Calculated properties

Compound & Case & Functional & Remark & E$_{seg}$ at the most stable site (reference: most stable site in bulk Ru, negative = bound) [eV] \\
\hline
Co at the (11-23)[1-100] symmetric tilt grain boundary in hcp Ru & 1.21 solute atoms per nm² & DFT (r2SCAN) & this method missed its lab check & -0.38 \\